Simulation summary

r2SCAN ΔSCF on r2SCAN+rVV10 geometries run on Ir(111) surface with a 1/4 ML (2×2) oxygen overlayer in fcc hollow sites, surface Ir atom (bonded to 9 Ir, and to 2 C of the adsorbate; 1.0 Å below the adsorbate-free surface's top heavy atom) beside intact adsorbed pyrrole, θ = 0.98 nm⁻² (remark: its lab check passed, but had no case like this; a bond of the surface opens) finished: binding energy Eb of the iridium 4f7/2 level with respect to the Fermi energy after calibration to one experimental line = 60.52 eV, Ir 4f7/2 BE shift from the substrate signal = -0.29 eV, initial-state part of BE(Ir 4f7/2) − BE(substrate Ir 4f7/2) = -0.49 eV, final-state (screening) contribution to the Ir 4f7/2 binding energy shift from the substrate line = 0.20 eV